Computed values

transition-state theory on r2SCAN+rVV10 run on isolated Ru adatom on Cu(100) covered with 0.25 ML of I (remark: not checked against measurements; the added element's arrangement is assumed) finished: rate per path of hopping in the easiest direction (25 °C) = 24 s⁻¹, rate per path of hopping in the easiest direction (100 °C) = 4200 s⁻¹, rate per path of hopping in the easiest direction (250 °C) = 1.6e+06 s⁻¹, rate per path of hopping in the easiest direction (400 °C) = 4.1e+07 s⁻¹